According to DFT-r2SCAN, Cu$_3$Rh$_3$S$_8$ (space group R$\bar{3}$m, No. 166) has an interband ε2 (3 eV) of 13 and an interband ε2 (5 eV) of 3.9.
At the DFT-r2SCAN level, Ca$_4$Au$_3$Bi (space group I4/mmm, No. 139) shows an interband ε2 (0.5 eV) of 22, an interband ε2 (0.75 eV) of 11, an interband ε2 (1 eV) of 17, an interband ε2 (1.25 eV) of 18, an interband ε2 (1.5 eV) of 30 and an interband ε2 (2 eV) of 17.
At the DFT-r2SCAN level, TiTaNbW (space group F$\bar{4}$3m, No. 216) shows an interband ε2 (3 eV) of 18 and an interband ε2 (5 eV) of 18.
At the DFT-r2SCAN level, GaHfS (space group P4/nmm, No. 129) shows an interband ε2 (3 eV) of 9.8 and an interband ε2 (5 eV) of 11.
At the DFT-r2SCAN level, La$_6$Ru$_2$Au (space group C2/m, No. 12) shows an interband ε2 (0.5 eV) of 88, an interband ε2 (0.75 eV) of 56, an interband ε2 (1 eV) of 37, an interband ε2 (1.25 eV) of 28, an interband ε2 (1.5 eV) of 23 and an interband ε2 (2 eV) of 21.
According to DFT-r2SCAN, Y$_3$CuZn$_3$ (space group C2/m, No. 12) has an interband ε2 (3 eV) of 6.6 and an interband ε2 (5 eV) of 4.6.
According to DFT-r2SCAN, ScNiSn (space group Pnma, No. 62) has an interband ε2 (0.5 eV) of 31, an interband ε2 (0.75 eV) of 21, an interband ε2 (1 eV) of 23, an interband ε2 (1.25 eV) of 20, an interband ε2 (1.5 eV) of 14 and an interband ε2 (2 eV) of 16.
According to DFT-r2SCAN, Sc$_2$HfCu$_3$ (space group Cmmm, No. 65) has an interband ε2 (3 eV) of 8.6 and an interband ε2 (5 eV) of 7.6.